Simulation summary

Ta4AlW5 in #123 / r2SCAN (remark: without LO-TO splitting) / top zone-centre optical mode: 349 1/cm